DFT results

PBE0 predicts that a defect pair of a B-on-Mg substitution and a N-on-O substitution in MgO (Fm-3m) has a binding energy of the complex (energy released on pairing) for B_Mg^1+ + N_O^1- ⇌ (B_Mg-N_O)^0 of 2.11 eV and a binding energy of the complex (energy released on pairing) for B_Mg^1- + N_O^1- ⇌ (B_Mg-N_O)^2- of 1.55 eV. r²SCAN predicts that a dilute Hf-on-Ti substitution in cubic TiC (remark: with a chemical potential of -1.96 eV for the replaced atom) has a solution energy E_sol (elemental solute reference) of -1.72 eV. r²SCAN predicts that the (110) surface of In4Ir2Y5 (Pbam) (top layer 2 In, then YIr) has an E_vac − EF of 3.91 eV. r2SCAN+rVV10 with HSE06 band edges gives Ta on the Cu site in TaCu3Te4 (P-43m) a (2+/1+) defect level above the top of the valence band of 0.09 eV, a (2+/1+) defect level below the bottom of the conduction band of 1.62 eV, a (1+/0) defect level above the top of the valence band of 0.79 eV, a (1+/0) defect level below the bottom of the conduction band of 0.93 eV, a (0/1-) defect level above the top of the valence band of 1.40 eV and a (0/1-) defect level below the bottom of the conduction band of 0.32 eV. HSE gives the (010) surface of Sc3Cu2CsTe6 (C2/m) (top layer Sc3Cu2CsTe6, then Sc3Cu2CsTe6, from the bulk band edges) an ionization potential of 4.55 eV. HSE gives F on O's site next to In on Hf's site in monoclinic HfO2 (P21/c) a (1+/0) defect level above the top of the valence band of 0.32 eV, a (1+/0) defect level below the bottom of the conduction band of 5.36 eV, a (0/2-) defect level above the top of the valence band of 5.24 eV and a (0/2-) defect level below the bottom of the conduction band of 0.44 eV. r2SCAN with HSE06 band edges gives a Co-on-Mg substitution in Mg3Rb4H10 (Cmce) (Wyckoff position 4a (0, 0, 0)) (remark: further charges may be stable) a (3+/1+) defect level above the top of the valence band of 0.66 eV, a (3+/1+) defect level below the bottom of the conduction band of 3.80 eV, a (1+/0) defect level above the top of the valence band of 3.25 eV, a (1+/0) defect level below the bottom of the conduction band of 1.21 eV, a (0/1-) defect level above the top of the valence band of 3.70 eV and a (0/1-) defect level below the bottom of the conduction band of 0.76 eV. r²SCAN gives the (001) surface of Zn5RuSc6 (Cmmm) (top layer 3 Sc, then RuZn2 and, on the other side, top layer 3 Zn, then 3 Sc) an avg. surface energy γs of 1.55 J m⁻² and a mean tensile surface stress averaged over in-plane directions of 1.6 N/m. HSE gives a N-on-O substitution in CrVO4-type InPO4 (Cmcm) (Wyckoff site 8g, x = 0.24, y = 0.47, z = 0.25) a (0/1-) defect level above the top of the valence band of 2.27 eV and a (0/1-) defect level below the bottom of the conduction band of 2.20 eV. r2SCAN with HSE06 band edges predicts that Cr on Cu's site in wurtzite-stannite Cu2HgGeS4 (Pmn21) has a number of unpaired electrons (q = +1) of 4 and a number of unpaired electrons (q = 0) of 5. r²SCAN gives the (101) surface of MgP2 (P43212) (ending in MgP over P, from the bulk band edges) a CBM depth below vacuum of 3.67 eV. r²SCAN predicts that the (101) surface of HgAg2GeS4 (I-42m) (top layer a half layer of Hg, then S, from the bulk band edges) has a CBM depth below vacuum of 5.10 eV. r2SCAN with HSE06 band edges gives a F-on-O substitution in SnCa2O4 (Imma) (8i site at (0.24, 0.25, 0.04), under the growth conditions most favorable for the defect) a formation energy in the +1 charge state with the Fermi level at the valence band maximum of -2.18 eV and a formation energy in the -1 charge state with the Fermi level at the valence band maximum of 4.32 eV. r²SCAN gives the (001) surface of V7TiO12 (P1) (top layer 2 O, then TiV) an E_vac − EF of 3.58 eV. r²SCAN predicts that a configurationally random alloy of NbN0.233S0.767 (P-6m2) has a formation energy per atom of -1.00 eV/atom. r2SCAN with HSE06 band edges gives Y on Sn's site in rutile SnO2 (P42/mnm) (remark: further charges may be stable) a full width at half maximum of the emission band at 300 K for electron capture at charge 0 of 0.63 eV. r2SCAN with HSE06 band edges gives a F-on-O substitution in WBaO4-II (4e site (0.14, 0.75, 0.71)) (remark: further charges may be stable) a number of unpaired electrons (q = +1) of 0.00 and a number of unpaired electrons (q = 0) of 1. HSE predicts that the (111) surface of half-Heusler TiNiSn (F-43m) (ending in Ti over Ni, from the bulk band edges) has an ionization potential of 3.99 eV. r2SCAN with HSE06 band edges gives the Mg vacancy in Sc2MgS4 thiospinel (at the chemical potential limit most favorable to the defect) a formation energy (EF = Eg/2) of 1.11 eV. r2SCAN+rVV10 predicts that the (101) surface of C9H7AgBF4N7 (P21/m) (top layer 2 F, then F, B, 4 H and 4 C) has a half the trace of the surface stress tensor (tensile positive) of 0.0 N/m. r2SCAN+rVV10 with HSE06 band edges gives Hg2PBrCl (C2/m) a p-type Fermi-level pinning energy relative to the valence band maximum of 1.01 eV and a depth of the n-type pinning level below EC of 0.36 eV. r²SCAN predicts that the (110) surface of padmaite (PdBiSe) (top layer Se, then Pd) has an outward relaxation of surface Se atoms relative to the slab center of -0.02 Å. r²SCAN gives an isolated Cu solute atom in FeB-type TiB (remark: it replaces B; with a chemical potential of -1.79 eV for the replaced atom) a solution energy E_sol (elemental solute reference) of 1.58 eV. r2SCAN with HSE06 band edges gives an O-on-F substitution in ZnSrF4 (I41/a) a zero-phonon transition energy for electron capture by the q = 0 defect of 4.08 eV, a reorganisation energy λ for electron capture by a centre of charge 0 of 2.30 eV, a mean phonon energy ħω for electron capture at q = 0 of 29 meV, a HR factor S, lower limit (e⁻ capture, charge state 0) of 79.7, a classical barrier height Eb for radiationless electron capture at defect charge 0 of 0.35 eV and a photoluminescence peak energy for radiative recombination of a conduction-band electron with the defect in charge state 0 of 1.79 eV. r2SCAN with HSE06 band edges predicts that a C-on-P substitution in Al2Ca5P6 (Pbam) (Wyckoff site 4g, x = 0.16, y = 0.81, z = 0, growth conditions minimizing the defect's E_form) (remark: further charges may be stable) has a formation energy in the -1 charge state with the Fermi level at the valence band maximum of 3.46 eV. r²SCAN predicts that the (001) surface of Ga2CuRh (Cmme) (top layer a half layer of Ga, then Rh) has an E_surf of 1.71 J m⁻². r2SCAN with HSE06 band edges gives N on the Br site in Li6NBr3 (Ibca) (8e site (0, 0.25, 0.14)) (remark: further charges may be stable) a 0–0 transition energy for hole capture starting from charge state -2 of 2.43 eV, a Franck–Condon shift for hole capture at charge -2 of 0.84 eV, a mean energy of the phonons coupled to hole capture by a centre of charge -2 of 55 meV, a Huang–Rhys factor (lower bound) for hole capture in the -2 charge state of 15.3, a classical barrier ΔEb for non-radiative hole capture in the -2 charge state of 0.76 eV and an Eem (radiative h⁺ capture, initial charge -2) of 1.59 eV. r²SCAN predicts that the (0001) surface of Ba6SnNb4O18 (R-3m) (ending in Ba over 3 O, from the bulk band edges) has a CBM depth below vacuum of 1.37 eV. r2SCAN+rVV10 with HSE06 band edges predicts that the H interstitial in Al2Sr5Sb6 (Pnma) (at the chemical potential limit most favorable to the defect) (remark: further charges may be stable) has a formation energy (EF = Eg/2) of 1.14 eV. HSE predicts that interstitial O in Zn3O(SO4)2 (P21/m) has a (2+/1+) defect level above the top of the valence band of 0.33 eV, a (2+/1+) defect level below the bottom of the conduction band of 5.29 eV, a (1+/0) defect level above the top of the valence band of 0.88 eV, a (1+/0) defect level below the bottom of the conduction band of 4.74 eV, a (0/2-) defect level above the top of the valence band of 3.07 eV and a (0/2-) defect level below the bottom of the conduction band of 2.54 eV. r²SCAN gives the neutral Tb vacancy in SnRhTb (P-62m) (terbium chemical potential at its upper limit) a formation enthalpy of 3.89 eV. r2SCAN+rVV10 with HSE06 band edges gives S on the Zn site in ZnHg3S4 (P-43m) a number of unpaired electrons (q = +2) of 0.00, a number of unpaired electrons (q = +1) of 1 and a number of unpaired electrons (q = 0) of 0.00.